Simulation summary

We ran r2SCAN on Ti47CoGe48 (Pm) and found that its volume is 15.9 Å³/atom.

We ran r2SCAN on TaPtGa (F-43m) and found that its net magnetic moment is 0.00 μB/atom.

When AlAs3BaTh (Pnma) is calculated with r²SCANh, the net magnetic moment is 0.00 μB/atom.

When B2MgO5Sr (P2_1) is calculated with HSE06, the calculated least direct gap is 6.86 eV.

When AlPt8Si8Ti7 (F-43m) is calculated with a learned potential, on slabs that it relaxed and DFT didn't, the mean surface energy of the equilibrium shape, from slabs that a learned potential relaxed and DFT didn't is 2.15 J/m², the share of the equilibrium shape on its main form of face, from slabs that a learned potential relaxed and DFT didn't is 72 %, the flatness of the equilibrium shape, from slabs that a learned potential relaxed and DFT didn't is 1, the elongation of the equilibrium shape, from slabs that a learned potential relaxed and DFT didn't is 1 and the sphericity of the equilibrium shape, from slabs that a learned potential relaxed and DFT didn't is 0.93.

When GaGeIr2PdSiTe3 (P2_1/c) is calculated with rev-vdW-DF2, the formation energy is -0.42 eV/atom.

When Hg2In8SnSe3S13 (R3m) is calculated with r²SCAN+rVV10, the bulk modulus is 65 GPa.

We ran r2SCAN on Hg10LiO18RuZn6 (P1) and found that its formation energy is -0.81 eV/atom.